face-centered cubic Ir; CHGNet 0.3.0 (machine-learned potential); K_0 351 GPa [experiment: bulk modulus = 355 GPa (fcc, 300 K)]
Ta3Hf2C5 (R-3m), -2% equibiaxial strain in (0001); DFT (LDA); DOS near E_F (about ±0.2 eV) 0.256 states/eV per atom
LaBiAl2O6 (P-3m1); DFT (PBE); density 6.120 g/cc; mean NN distance 1.977 Å; unit-cell edge length a 3.660 Å; lattice constant c 11.65 Å; ⟨d⟩ from the Bi site to its 6 NNs 2.389 Å
SnSiSe4 (P-3m1); DFT (LDA); mean atomic volume 42.3 Å³/atom